First-principles data

crystal & space group & system & functional & result \\
\hline
InCuO & P21/m & pressure: 1.5 GPa & r²SCAN & a 6.147 Å; cell length b 5.607 Å; c-axis length 6.298 Å; volumetric mass density 6.504 g cm⁻³; nearest-neighbor distance averaged over all atoms 1.996 Å; shortest Cu–neighbor distance in the first coordination shell 1.830 Å \\
Ba2AgAuIn & Imm2 & +1.2% uniaxial strain along [010] & PBEsol & density of states within about 0.2 eV of the Fermi energy 0.668 states/eV per atom; strain energy 0.446 meV atom⁻¹; uniaxial stress (tension positive) 0.436 GPa \\